First-principles data

an isolated pair of neutral Y and Cs atoms, lowest electronic state found, head-on collision, by centre-of-mass energy by scalar-relativistic MP2 (remark: not checked against measurements; less sure, as one determinant describes the pair poorly) -> distance of closest approach (at 1 eV) 2.756 Å, distance of closest approach (at 3 eV) 2.350 Å
In-Ga-Zn oxide (amorphous, 1:2:1 metal atomic ratio), O atom (bonded to 2 Ga and 1 Zn at 1.83 to 1.90 Å), sample 4, generated by quenching, no defect introduced by r²SCAN (remark: such values missed their lab check; a learned potential made the glass) -> quadrupole coupling C_Q of ¹⁷O 5.57 MHz, field-gradient asymmetry η 0.21
C impurity at the bcc-Mo Σ13(510)[001] STGB, 1 solute atom per 0.76 nm² by RPBE (remark: the same calculation in r2SCAN missed its lab check) -> segregation energy from an interstitial site in bulk Mo (negative if bound) (most stable site) -2.36 eV
amorphous Si3N4 with 4.3 NH2 and 4.3 NH per nm², surface Si atom (bonded to 3 N, and to C of the adsorbate; 1.3 Å below the adsorbate-free surface's top heavy atom) beside reacted InMe3 (split into C2H6In (on N) and CH3 (on Si)), coverage 0.86 per nm² by PBEsol ΔSCF on r2SCAN+rVV10 geometries (remark: its lab check passed, but had no case like this; one small patch, and a learned potential made the glass; the surface is metastable, as it has a lower form; other products may be lower) -> core-level Si 2p3/2 binding energy (from the vacuum level of the adsorbate-free surface, calibrated to one measured line) 105.15 eV, core-level Si 2p3/2 binding-energy shift (relative to the substrate's own line) 0.04 eV
gas-phase dissociation Ni(CO)2(CNMe) → Ni(CO)(CNMe) + CO, CNMe: methyl isocyanide by r2SCAN-D4//ωB97X-D3(BJ) (remark: not checked against measurements) -> bond dissociation energy at 0 K 1.78 eV
the reaction CH3NC(CH2)NCH3* + O* → CH3NC(CH2)NCH2* + OH* on Ru(10-11) by harmonic transition-state theory on rev-vdW-DF2 (remark: this method missed its lab check on barriers) -> log10 of the forward rate constant in s⁻¹ (200 °C, per site at unit coverages) -0.4, log10 of the forward rate constant in s⁻¹ (300 °C, per site at unit coverages) 1.9, log10 of the forward rate constant in s⁻¹ (400 °C, per site at unit coverages) 3.5, log10 of the backward rate constant in s⁻¹ (300 °C, per site at unit coverages) 4.9
the gas-phase ligand exchange CrO2Cl2 + AlH3 → CrH(O)2Cl + AlH2Cl by ωB97X-D3(BJ) (remark: a species has a lower, rearranged form) -> Cr-H distance (new bond in the first product) 1.55 Å, Cr-H Mayer bond order (new bond in the first product) 0.83, Hirshfeld charge on the Cr in the first product 0.69 e
Si–Si bond rupture in aqueous medium with OH⁻ as the etching species (silicon represented by the cluster Si(SiH3)2(OH)–SiH3), 1 further explicit water, etchant at 1 mol/L, associative path by r2SCAN-D4/SMD//B3LYP-D4 (remark: this method missed its lab check; with so few waters the separated reactants lie too high, so the etchant seems too reactive) -> Gibbs energy of the product complex relative to the separated reactants (25 °C) -104.1 kJ/mol
aqueous [SbOCl(OH)4]²⁻, octahedral, singlet by ωB97M-V/SMD//B3LYP-D4 with 12 explicit outer waters -> total intrinsic atomic orbital charge on the outer waters -0.59 e
Si–H bond-breaking reaction of the model silicon cluster Si(SiH3)2F-H with water in the aqueous phase, neat H₂O, associative path, 3 added explicit H₂O by ωB97M-V/SMD//B3LYP-D4 (remark: this method missed its lab check) -> electronic energy of the reactant complex relative to the separated reactants -29.8 kJ/mol, electronic energy of the first transition state relative to the separated reactants (Si-O forms and 2 H transfers) 18.2 kJ/mol, electronic energy of the intermediate relative to the separated reactants (adduct) 19.1 kJ/mol, electronic energy of the second transition state relative to the separated reactants (Si-H breaks and H transfer) 39.6 kJ/mol, electronic energy of the product complex relative to the separated reactants -78.8 kJ/mol
gas-phase dissociation TaMeCl4⁺ → TaCl4 + CH3⁺ by ωB97M-V//ωB97X-D3(BJ) (remark: not checked against measurements) -> dissociation energy at 0 K 2.89 eV
bare, unpassivated amorphous InGaZnO4, N atom (in C6H16NSi; bonded to 2 C and Si, and to Ga of the surface) of reacted SiH3(NiPr2) (split into C6H16NSi (on Ga and O) and H (on Zn)), surface concentration Γ = 0.86 nm⁻² by r2SCAN ΔSCF on r2SCAN+rVV10 geometries (remark: its lab check passed, but had no case like this; one small patch, and a learned potential made the glass; other products may be lower) -> core-level N 1s binding energy (from the vacuum level of the adsorbate-free surface, calibrated to one measured line) 405.64 eV
the reactant complex of the gas-phase protolysis MnCp2 + N2H4 → Mn(NH2NH)Cp + CpH, sextet by ωB97X-D3(BJ) -> total Hirshfeld charge on the first reactant's atoms -0.20 e, net spin population on the first reactant's atoms 4.94
amorphous Al2O3 on amorphous In3GaZn2O8, In atom (bonded to 4 O at 2.04 to 2.12 Å; 3.6 Å from the defect's centre; 4.9 Å into the amorphous In3GaZn2O8 from the interface) at an O vacancy with added 2 H (charge +3; spin moment 1 μB; 1.9 Å into the amorphous In3GaZn2O8 from the interface) in a stack by r2SCAN ΔSCF on HSE06 geometries (remark: atoms' shifts narrowly missed their lab check; one small model of the interface; the mean of any spin-split line; includes a wider rearrangement of the stack; the passivant doesn't stay bonded at the defect) -> core-level In 3d binding-energy shift (relative to the same atom without the defect) 1.24 eV
initially bare Ag(100), after adsorbing 18.1 Cl per nm², 1.33 nm² cell by r2SCAN+rVV10 (remark: a rebuilt layer, which a real surface needn't reach) -> mean Bader charge (added Cl bonded to 5 Ag, with at least one of those over 0.6 Å above it) -0.52 e, mean Cl-Ag bond length (added Cl bonded to 5 Ag, with at least one of those over 0.6 Å above it) 2.705 Å
bare TiN(100) slab, reaction WCl5 → WCl4* + Cl*, simulation cell cross-section 1.16 nm² by r2SCAN+rVV10 (remark: this method missed its lab check on barriers) -> activation barrier (from the adsorbed state) 0.93 eV, transition-state energy (relative to the separated reactants) -4.89 eV
C (Fd-3m), substitutional Bi solute on the C site at a coherent (111) twin boundary, defect charge 0, associated charge carrier included, high-doping limit by r²SCAN (remark: not checked against measurements) -> segregation energy (on the site nearest the fault plane, negative if bound) -0.525 eV, segregation energy (on the lowest site near the fault, negative if bound) -0.641 eV
amorphous Al2O3 surface with an OH density of 7.2 nm⁻², reaction RuCpEt(CO)2 → Ru(C5H5)Et(CO)* + CO (RuCpEt(CO)2 = dicarbonyl(cyclopentadienyl)(ethyl)ruthenium), cell footprint 1.11 nm², gas pressure set to 10 Pa by transition-state theory on ωB97M-V//r2SCAN+rVV10 (remark: r2SCAN+rVV10 missed its lab check on sticking probabilities; includes a surface proton's move; one patch of a glass that a learned potential made; the slab has a lower form; with estimated vibrations) -> log10 of the net rate per site in s⁻¹, ignoring competing reactions (150 °C) -14.2, log10 of the net rate per site in s⁻¹, ignoring competing reactions (250 °C) -11.8, log10 of the net rate per site in s⁻¹, ignoring competing reactions (350 °C) -10.2, log10 of the net rate per site in s⁻¹, ignoring competing reactions (450 °C) -9.0
intermediate in the aqueous cleavage of the Ge-F bond of [GeF5-F]²⁻ by acid hydrolysis with H3O⁺, 3 further explicit waters, etchant at 1 mol/L, dissociative path; at this point: with the bond broken and nothing in its place by B3LYP-D4/C-PCM -> Ge-F distance (bond to the leaving group) 5.183 Å
fluorite-type AuGa2, crystal structure from r2SCAN by LAK -> product ρλ of resistivity and mean free path (constant mean free path) 10.9 ×10⁻¹⁶ Ω m²
one N atom replacing one O atom in amorphous In-Ga-Zn oxide (In:Ga:Zn atomic ratio 5:1:3), for EF at the conduction band minimum and ½N2 and ½O2 reservoirs, at the oxygen site formerly bound to zinc at 1.91 and 1.99 Å and indium at 2.25 Å by DD-PBE0 (remark: a learned potential made the glass; not checked against measurements, and a related check on crystals missed; a single hole may be bound too weakly; one site in one model) -> formation energy (charge 0) 4.68 eV
amorphous indium zinc oxide with an atomic In:Zn ratio of 1:2, O atom (bonded to 2 In and 3 Zn at 2.11 to 2.25 Å), sample 1, generated by quenching, no defect introduced by r²SCAN (remark: such values missed their lab check; a learned potential made the glass) -> quadrupole coupling C_Q of ¹⁷O 2.46 MHz, field-gradient asymmetry η 0.51
O vacancy near the amorphous SiO2/amorphous InGaZnO4 interface (model 2), 0.5 Å from interface 1 in a-InGaZnO4, coordinated by 1 In, 1 Si and 1 Zn by r²SCAN (remark: one site in one model; includes a wider rearrangement of the stack; not converged with the cell's size; a lower structure may be missing; the same calculation in HSE06 missed its lab check) -> effective correlation energy U (charge +1) -0.48 eV
aqueous [Cr(C6H4O2)(H2O)4]⁺, octahedral, quartet, ligand bound by 2 phenolic O; ligand, in any protonation state: catecholate by ωB97M-V/SMD//B3LYP-D4 with no outer waters -> intrinsic atomic orbital charge on Cr 1.53 e, intrinsic atomic orbital charge on the catecholate ligand -1.22 e, mean intrinsic atomic orbital charge per water ligand 0.17 e, intrinsic atomic orbital charge on the most positive H 0.445 e, spin population on Cr 2.90
α-Ge, Li_Ge, charge state -1, 2 unpaired electrons, free-carrier scattering neglected, defect concentration 1 × 10²⁰ cm⁻³ by HSE06 (partly with r2SCAN force constants) + T-matrix and Boltzmann transport (remark: the same calculation in r2SCAN missed its lab check on dopants that give free carriers; leaves out scattering by the defect's spin or reorientation; rough, as its electronic state depends on the k-points; rough, as an atom is too loosely held to be harmonic) -> lattice thermal conductivity at 300 K (with only the defect's mass change) 56.1 W/(m K), lattice thermal conductivity at 300 K (with only the defect's force-constant change) 23.0 W/(m K)
pristine rhodium (111) substrate, C atom (bonded to 3 H and N; one of 6 alike) of intact adsorbed SiH(NMe2)3, surface concentration Γ = 1.01 nm⁻² by r2SCAN ΔSCF on r2SCAN+rVV10 geometries (remark: its lab check passed, but had no case like this; partly dissociated, with a bond stretched by over 18%; at best metastable, as a reacted form is lower) -> core-level C 1s binding energy (from the Fermi level, calibrated to one measured line) 284.92 eV
reaction 15 Ni2Si(s) + Ni(Me-amd)2(g) → Ni31Si12(s) + Si3N4(s) + 7/2 C(s) + 9/2 CH4(g), Me-amd: N,N'-dimethylacetamidinate by r2SCAN+rVV10//rev-vdW-DF2 (remark: this method missed its lab check, putting depositions too far uphill) -> electronic reaction energy -9.16 eV, reaction free energy with each gas at 1 bar (200 °C) -11.00 eV, reaction free energy with each gas at 1 bar (300 °C) -11.30 eV, reaction free energy with each gas at 1 bar (400 °C) -11.60 eV
Er-doped wurtzite AlN with Er on 50% of cation sites, zero external stress, random alloy modelled by one Al24Er24N48 SQS, no domain walls by r2SCAN+rVV10 -> clamped-ion piezoelectric constant e33 -0.45 C/m², internal-strain part of the piezoelectric constant e33 3.09 C/m², clamped-ion elastic constant C33 326 GPa
CH2NC adsorbed at the Ru/Si-terminated (110) face of CsCl-type RuSi by rev-vdW-DF2 (remark: this method missed its lab check) -> formation energy (against CH4(g), NH3(g) and H2(g)) 3.54 eV
substrate-free 1L 2H-MoS2 with one C adatom by r2SCAN+rVV10 (remark: the same atoms are lower as another defect; not checked against measurements) -> binding energy of the free neutral atom to the sheet (positive if bound) 2.28 eV
α-quartz SiO2 (P3221), Ir on Si's site by r²SCAN -> Bader charge of the Ir atom (defect charge +2) 2.15 e, Bader charge of the Ir atom (defect charge +1) 1.96 e, Bader charge of the Ir atom (defect charge 0) 1.71 e, Bader charge of the Ir atom (defect charge -1) 1.39 e, Bader charge of the Ir atom (defect charge -2) 0.95 e, Bader charge of the Ir atom (defect charge -4) 0.09 e
[TeCl4(H2O)2](aq), octahedral coordination, spin singlet by B3LYP-D4/C-PCM with no outer waters -> shortest bond length from Te to Cl 2.417 Å, longest bond length from Te to Cl 2.571 Å, shortest bond length from Te to water 2.572 Å, longest bond length from Te to water 2.590 Å